DFT results

Calculations on gaseous Te(SiMe3)F (name: fluoro(trimethylsilyl)tellurium) with B2GP-PLYP-D3(BJ)//ωB97X-D3(BJ) (remark: not checked against measurements) yield a first vertical ionization energy of 8.20 eV, an IP_ad of 7.95 eV, an electron affinity (vertical) of 0.48 eV, an adiabatic electron affinity (AEA) for forming the rearranged anion of 1.91 eV and an anion VDE (rearranged anion structure) of 3.29 eV.

With r2SCAN, we obtain for a threefold-coordinated Ga atom with one dangling bond and three N neighbours, near the interface between SiO2 and the polar faces of GaN (0.7 Å into the GaN from interface 1, the Ga face, (0001), of GaN against SiO2, total charge 0, reaction: Ga-H + H′2 → Ga-H′ + HH′) (remark: one path at one site in one model; an end point may not be fully relaxed; not checked against measurements) a ΔE_IS relative to a lone neutral passivated DB and H2 gas of 0.50 eV.

Calculations on the 180° domain wall on (010) in polar orthorhombic (Pca21) ZrO2 (with the tetragonal pattern reversed and the polar layers in register, which is locally Pbca, at -2% biaxial strain across the polar axis) with r2SCAN+rVV10 yield an average length of the bonds formed by Zr within a ferroelectric domain of 2.143 angstrom, a mean bond length of Zr at the wall of 2.141 angstrom and a mean Zr bond length at the transition state for domain-wall motion of 2.130 angstrom.

Calculations on monolayer SnSe2 on monolayer GaSe in antiparallel AbbA CbA stacking (stacking listed bottom to top, anions in uppercase, layers strained to a common in-plane lattice constant) with LDA (remark: not checked against measurements) yield an energy difference from the AbbA BaC stacking order of -9.48 meV per unit cell, an interlayer distance between facing atomic planes of 2.922 angstrom, an out-of-plane potential difference (top minus bottom, in vacuum) of -88.1 mV, an interlayer shear mode frequency in the rigid-layer approximation of 17.3 cm^-1 and an interlayer breathing frequency ω_LB in the rigid-layer model of 26.6 cm^-1.